{"formula": "Cu6ZnSn", "sg": "Fm-3m", "xc": "r2SCAN meta-GGA", "calculated band gap E_g [eV]": 0.0}
{"formula": "NaSr8Ta3O15", "sg": "P3", "xc": "r2SCAN meta-GGA", "calculated band gap E_g [eV]": 0.4}
{"formula": "WSeF2", "sg": "P2/m, no. 10", "xc": "r²SCAN+U+rVV10", "calculated band gap E_g [eV]": 2.0}
{"formula": "Mn5Ni5Ga2", "sg": "Amm2", "xc": "r2SCAN meta-GGA", "calculated band gap E_g [eV]": 0.0}
{"formula": "CaAg2WS4", "sg": "P3, no. 143", "xc": "r2SCAN meta-GGA", "calculated band gap E_g [eV]": 0.6}
{"formula": "La12Cu5AlSi3S28", "sg": "P3, no. 143", "xc": "HSE06 hybrid DFT", "calculated band gap E_g [eV]": 2.7}
{"formula": "CsAg(NO3)F", "sg": "P-6m2", "xc": "HSE06 hybrid DFT", "calculated band gap E_g [eV]": 3.7}
{"formula": "Cd3InCr8AsS15", "sg": "Pm, no. 6", "xc": "HSE06 hybrid DFT", "calculated band gap E_g [eV]": 1.4}
{"formula": "Nd2Tb4O9", "sg": "C2/m, no. 12", "xc": "r2SCAN meta-GGA", "remark": "4f levels left out", "calculated band gap E_g [eV]": 4.3}
{"formula": "Zr3PtB3", "sg": "R-3m, no. 166", "xc": "r2SCAN meta-GGA", "calculated band gap E_g [eV]": 0.0}
{"formula": "Cu2Hg2SnO5", "sg": "R-3m, no. 166", "xc": "r²SCAN+rVV10", "calculated band gap E_g [eV]": 0.0}
{"formula": "thallium lead iodide", "sg": "Cmcm, no. 63", "measured": "band gap = 2.3 eV", "xc": "an optimally tuned hybrid with spin-orbit coupling", "calculated band gap E_g [eV]": 2.5}
{"formula": "TiTaCr", "sg": "C2/m, no. 12", "case": "treated as non-magnetic", "xc": "r2SCAN meta-GGA", "calculated band gap E_g [eV]": 0.0}
{"formula": "CaGdTiNbO6", "sg": "Cc, no. 9", "xc": "r2SCAN meta-GGA", "calculated band gap E_g [eV]": 0.0}
{"formula": "ZnNb2Te4", "sg": "F-43m, no. 216", "xc": "r²SCAN+rVV10", "calculated band gap E_g [eV]": 0.0}
{"formula": "copper(I) selenide", "sg": "P2_1/c, no. 14", "case": "treated as non-magnetic", "measured": "Cu2Se (α, Fm-3m): band gap = 1.25 eV", "xc": "r²SCAN+rVV10", "calculated band gap E_g [eV]": 0.1}
{"formula": "Ca5CAs2", "sg": "Pbam", "xc": "r2SCAN meta-GGA", "calculated band gap E_g [eV]": 1.0}
{"formula": "Rb2K2ZrPo4", "sg": "Pmmn", "xc": "r2SCAN meta-GGA", "calculated band gap E_g [eV]": 2.2}
{"formula": "LaZnO2", "sg": "P4/mmm", "xc": "r2SCAN meta-GGA", "calculated band gap E_g [eV]": 0.0}
{"formula": "HgC4F6", "sg": "P-1", "xc": "G0W0 with spin-orbit coupling", "calculated band gap E_g [eV]": 6.9}
{"formula": "ScSbO4", "sg": "Cmmm, no. 65", "xc": "DD-r²SCANH with spin-orbit coupling", "calculated band gap E_g [eV]": 4.5}
{"formula": "ordered Hf0.5Ti0.5CrMn", "sg": "Imm2, no. 44", "xc": "r2SCAN meta-GGA", "calculated band gap E_g [eV]": 0.0}
{"formula": "lead nickelate", "sg": "R3c, no. 161", "xc": "HSE06 hybrid DFT", "calculated band gap E_g [eV]": 1.2}
{"formula": "ZrNb2O5", "sg": "R-3, no. 148", "xc": "r2SCAN meta-GGA", "calculated band gap E_g [eV]": 0.6}